Simulation summary

* Mg2Cd5Te7 in No. 160: PBEsol hole mass (harmonic mean over directions) 0.224 m_e